r2SCAN predicts that an O atom (bonded to 1 In and 2 Ga; 2.98 Å from the defect) at interstitial H (charge -1; as a hydroxyl; nearest metals Zn at 2.3 Å, Ga at 2.3 Å, In at 2.5 Å, Ga at 2.8 Å and Ga at 3.0 Å) in amorphous 1:4:1 indium-gallium-zinc oxide (remark: not checked against measurements; a learned potential made the glass; metals trap two of the electrons, and in HSE06 such forms are almost never as stable as charge +1; without the cell's charged background, about 0.2 eV higher per unit of positive charge; with the core hole its sign may differ) has an O 1s BE shift (initial state only) vs. mean O BE of the defect-free film of -0.06 eV and a change in the atom's initial-state O 1s binding energy on introducing the defect of -0.16 eV. r2SCAN on HSE06 geometries predicts that C_O–Si_Hf in ordered Hf0.5Zr0.5O2 (Pc) (polar orthorhombic phase, Hf and Zr in alternate (001) planes, charge -1, spin 1/2, on the O site with 2 Hf and 2 Zr at a mean 2.19 Å, about C1 symmetry, nucleus: O with 2 Zr at 2.03 to 2.12 Å and 1 Hf at 2.04 Å, 2.48 Å from the atom with the most spin) (remark: this charge is never the stable one) has a ¹⁷O nuclear quadrupole coupling e²Qq/h of -0.95 MHz and a spin density integrated over the atom's Voronoi cell of 0.066 electrons. BEEF-vdW on rescaled rev-vdW-DF2 geometries gives outward diffusive transport of N at the mixed Co–Si termination of CoSi(100) (10.3 N/nm² adlayer (8 per cell), initial state: weakest-bound atom at its most stable site up to 2.15 Å deep, final state: at its most stable surface site, others adsorbed throughout) (remark: not checked against measurements; metastable, as a structure with a displaced host atom lies lower; a whole plane shifted sideways, so it may depend on the slab's size; the saddle leads to a state with a displaced host atom; not the effective barrier, as the route passes a lower minimum that would trap the atom) a transition-state energy relative to the initial state, excluding zero-point energy of 0.44 eV. r2SCAN+rVV10//rev-vdW-DF2 gives (CH3)3CNH2 adsorbed on Ir(111) precovered with 3.1 acac per nm² (1.61 nm² cell, acac: acetylacetonate) (remark: the same calculation in rev-vdW-DF2 missed its lab check on clean surfaces; the layer rearranges into a higher form than its reference, and a lower one may exist; the layer has a lower arrangement that the search missed; the search may have missed a lower arrangement of the layer; the clean surface's cell may differ in width) a shift in adsorption energy vs. the clean surface (positive if weaker) of 1.13 eV.